| Compound | System | Theory | Remark | Result |
|---|---|---|---|---|
| In-Zn-O in the amorphous phase (In:Zn at. ratio 1:2) | O atom (neighbours Zn at 1.94 Å (which has 4 O), Zn at 1.97 Å (3 O), Zn at 2.07 Å (4 O), Zn at 2.17 Å (5 O); 2.73 Å from the defect) at an O vacancy (charge +2; the missing O was bonded to 1 In and 3 Zn; nearest metals Zn at 2.0 Å, Zn at 2.2 Å, In at 2.4 Å, Zn at 2.7 Å and Zn at 3.3 Å) | r2SCAN with a full core hole | such values missed their lab check; a learned potential made the glass; includes a lasting rearrangement of the glass | O K-edge NEXAFS onset shift referenced to the same atom without the defect -0.27 eV; centre-of-gravity shift of the O K-edge absorption spectrum with respect to the same atom in the defect-free cell 0.11 eV |
| non-crystalline InGaZnO4 formed by cooling at 270 kelvin per picosecond | O atom (neighbours Zn at 1.85 Å (which has 3 O), In at 2.03 Å (4 O), In at 2.22 Å (6 O); 3.19 Å from the defect) at an O vacancy (charge +2; the missing O was bonded to 2 In and 1 Zn; nearest metals Zn at 2.0 Å, In at 2.0 Å, In at 2.6 Å, Ga at 3.1 Å and Ga at 3.2 Å) | r2SCAN with a full core hole | such values missed their lab check; a learned potential made the glass | O K-edge NEXAFS onset shift referenced to the same atom without the defect -0.09 eV; centre-of-gravity shift of the O K-edge absorption spectrum with respect to the same atom in the defect-free cell 0.41 eV |
| Ga-Zn-O in the amorphous phase (Ga:Zn at. ratio 1:5) | O atom (neighbours Ga at 1.88 Å (which has 4 O), Zn at 1.94 Å (4 O), Zn at 2.05 Å (4 O), Zn at 2.27 Å (4 O); 2.79 Å from the defect) at an O vacancy (charge +2; the missing O was bonded to 4 Zn; nearest metals Zn at 2.1 Å, Zn at 2.6 Å, Zn at 2.7 Å, Zn at 2.8 Å and Zn at 3.4 Å) | r2SCAN with half a core hole | such values missed their lab check; a learned potential made the glass | O K-edge NEXAFS onset shift referenced to the same atom without the defect -0.24 eV; centre-of-gravity shift of the O K-edge absorption spectrum with respect to the same atom in the defect-free cell 0.12 eV |
| amorphous In-Ga-Zn oxide (In:Ga:Zn = 3:1:1) | O atom (of those within 4 Å) whose 1s level changes most at an O vacancy (charge +2) | r2SCAN with half a core hole | such values missed their lab check; a learned potential made the glass; some sites aren't minima in HSE06; some sites include a lasting rearrangement of the glass | average defect-induced shift in the absorption onset of the O K edge, same atom with and without the defect, for the 4 absorbing sites bonded to 3 In -0.11 eV; average defect-induced shift in the absorption onset of the O K edge, same atom with and without the defect, for the 4 absorbing sites bonded to 4 In -0.52 eV; mean O K-edge threshold shift with respect to the defect-free structure at the same site, 5 sites bonded to 1 In, 1 Ga and 1 Zn -0.43 eV; defect-induced shift of the O K-edge XANES centroid for the same atom (mean of 34 sites) -0.14 eV; O K-edge absorption centroid shift relative to the same atom without the defect, minimum over 34 sites -0.48 eV; first-moment (centroid) shift ΔE of the O K-edge absorption versus the same atom in the defect-free host, highest of 34 sites 0.19 eV |